First-principles data

| crystal | symmetry | theory | remark | highest-frequency Γ mode without LO–TO splitting [cm^-1] |
|---|---|---|---|---|
| Hf3NbFe8 | P3m1 | PET-OMat-S (machine-learned potential) | without LO-TO splitting | 326 |
| Hf2Pd | I4/mmm | r2SCAN meta-GGA | without LO-TO splitting | 175 |